compound & case & method & remark & In 3d5/2 core ionization energy (relative to the vacuum level of the surface with no adsorbate, calibrated using one experimental peak) [eV] \\
\hline
OH-terminated amorphous InGaZnO$_4$ (6.9 OH nm⁻²) & In atom (bonded to 2 O of the surface) of intact adsorbed InCp, coverage 0.86 per nm² & HSE06 ΔSCF on r²SCAN+rVV10 geometries & its lab check passed, but had no case like this; one small patch, and a learned potential made the glass; the surface is metastable, as it has a lower form; partly dissociated, with a bond stretched by over 18%; its calibration, in a metal, may not carry over & 449.60 \\